DFT results

We ran HISS on the (100) face of NiLaGe3 [I4mm, #107] (8.7 Å film) (remark: doubtful: it includes the strain energy of another functional's geometry) and found that its surface energy is 0.88 J/m².
We ran DFT-LDA on a (001)-cut slab of ordered Mg0.5Zn0.5O (about 12 Å thick ({110} on the underlying cubic axes)) and found that its CBM depth below vacuum is 5.00 eV.
When the (110) surface of YAuCuIn [F-43m] (7.1 Å film) is calculated with PET-MAD-S 1.6 (machine-learned potential), the surface energy is 1.13 J/m².
We ran PET-OMat-S (machine-learned potential) on neutral Sr on the Tl site (site 2 of 2) in ordered Ba0.5Sr0.5TlI3 [R3, #146] (30-atom cell, from the pure elements) and found that its formation energy is -1.71 eV.
When neutral Na on the Te site in Zr2NaAsTe2 [R-3m, #166] (24-atom cell, from the pure elements) is calculated with GGA-PBEsol, the formation energy is 2.72 eV.
We ran r2SCAN meta-GGA on Fe2YBSi [I4mm, #107] and found that its lattice parameter along the a axis is 3.664 Å and its c lattice constant is 9.959 Å.
We ran WC on Bi substituting for Se in fischesserite (AuAg3Se2) (1 in 8) (remark: doubtful: it includes the strain energy of another functional's geometry) and found that its energy of substitution is 0.92 eV.
When the (10-11) face of Al6PtLa2Si4 [R-3m, #166] (7.2 Å film) is calculated with mBEEF, the work function φ is 3.75 eV.